DFT results

With r2SCAN meta-GGA, we obtain for tetragonal Ga2Ru [No. 139] a net magnetic moment of 0.00 μB per atom.